- HfZrMo, (100) film, about 8 Å thick, with scandium in place of the outermost zirconium: HISS work function φ 3.1 eV
- Pd2AuSn4 (R-3m, #166), (0001)-oriented surface, 9.2 Å thick film: DFT-HSE06 work function φ 4.1 eV
- Zr6C5O (C2/m, #12), (010)-oriented surface, 9.9 Å thick film: DFT-r2SCAN work function φ 3.4 eV
- Co2Ni7, (11-20) film, parent-cubic {211} orientation, thickness of about 8 Å, with replacement of the outermost nickel by iron: DFT-HSE06 work function φ 4.1 eV
- Ru4Ni (Immm, #71), (001)-oriented surface, 19.6 Å thick film: r²SCAN+rVV10 work function φ 4.5 eV
- Ru5Pt2 (Immm, #71), (010)-oriented surface, 3.8 Å thick film: DFT-HSE06 work function φ 5.0 eV
- CaYPt2 (P4/mmm, #123), (110)-oriented surface, 7.3 Å thick film: HISS+SOC work function φ 3.4 eV
- HfPo (Fm-3m), (001) surface, 11.9 Å film: DFT-r2SCAN work function φ 3.5 eV
- La3Al4Ge2 (C2/m, #12), (010)-oriented surface, 4.3 Å thick film: HISS+SOC work function φ 3.1 eV
- Nb2Co2GaSb (I-42d), (110) surface, 6.1 Å film: HLE16 work function φ 4.4 eV
- CaPtGe (P-62m), (10-10) surface, 18.2 Å film: DFT-PBEsol work function φ 2.9 eV
- NiAu4Cu5 (P4/mmm, #123), (110)-oriented surface, 8.2 Å thick film: DFT-HSE06 work function φ 4.8 eV
- Ca5PdAu4 (P4/mmm, #123), (110)-oriented surface, 10.0 Å thick film: DFT-r2SCAN work function φ 2.8 eV
- ZrAg4 (I4/m), (110) surface, 4.6 Å film: DFT-HSE06 work function φ 4.3 eV
- Ag3Ga2, (0001) film, about 11 Å thick, with indium in place of the outermost gallium: DFT-r2SCAN (remark: doubtful: this method may have relaxed the cell to another structure than the given one) work function φ 4.2 eV
- Ni3C (P6322, #182), (11-20)-oriented surface, 9.0 Å thick film: DFT-HSE06 work function φ 4.6 eV
- Ba2MgAu6Al (R-3m, #166), (11-20)-oriented surface, 10.3 Å thick film: DFT-r2SCAN work function φ 3.9 eV
- SrAgCu2Sb2 (P-3m1, #164), (10-10)-oriented surface, 7.6 Å thick film: WC work function φ 4.4 eV
- MnP-type RhSb, (001)-oriented surface, 15.8 Å thick film: DFT-PBEsol work function φ 4.6 eV
- Mo2VO6 (P42/mnm, #136), (001)-oriented surface, 16.6 Å thick film: BEEF-vdW (remark: doubtful: the cell's symmetry or starting geometry may have kept it from a lower structure) work function φ 4.8 eV
- AgBrCl (P21/m, #11), sheet, 2 ML: DFT (LDA) work function φ 6.7 eV
- CsRbO2Cl (Cm, #8), (010)-oriented surface, 9.7 Å thick film: DFT-r2SCAN work function φ 4.1 eV
- CdHgTe2, Ga substituting for Hg in a sheet, 1 in 8: DFT-HSE06 (remark: doubtful) work function φ 4.9 eV
- Ba2CuO4 (I4/mmm), (001) surface, 12.8 Å film: DFT-HSE06 (remark: doubtful) work function φ 3.5 eV
- MnSeF (P3m1), sheet, 1 layer: LDA+U (remark: doubtful) work function φ 5.9 eV
- Mg2ScSn3 (Cmmm, #65), (100)-oriented surface, 6.7 Å thick film: DFT-r2SCAN work function φ 4.1 eV
- Ag4Cu, (0001) film, about 11 Å thick ({111} on the underlying cubic axes), with Li for the outermost Ag: DFT-r2SCAN work function φ 3.7 eV
- Pt8Ni (I4/mmm, #139), (100)-oriented surface, 16.5 Å thick film: DFT-HSE06 (remark: doubtful) work function φ 5.1 eV
- LaScRhSi2 (I-4m2, #119), (100)-oriented surface, 4.2 Å thick film: TASK work function φ 1.9 eV
- UIr2Si2 (P4/nmm, #129), (100)-oriented surface, 4.1 Å thick film: TASK (remark: not the ground state; doubtful) work function φ 3.3 eV
- Ca2YGa6 (P6/mmm, #191), (10-10)-oriented surface, 12.7 Å thick film: DFT-r2SCAN work function φ 4.1 eV
- NiAs-type NbS (P63/mmc, #194), (10-10)-oriented surface, 11.3 Å thick film: DFT-PBEsol work function φ 4.2 eV